Calculated properties

| compound | symmetry | system | method | electronic density of states near the Fermi level (within about 0.4 eV) [states/eV per atom] |
|---|---|---|---|---|
| TiW$_{2}$Mn | #129 | molybdenum at the manganese position, 12.5% Mo doping | r²SCAN | 0.574 |
| tetragonal YC2 | I4/mmm | Si substituting for C, 1 in 16 | r2SCAN+rVV10 | 0.254 |
| CaAg2In5 | Immm | Li substituting for Ag, 1 in 6 | r2SCAN+SOC | 0.298 |
| BaPd$_{2}$Al | #166 | lead at the aluminum position, 1 out of 8 | AM05 | 0.502 |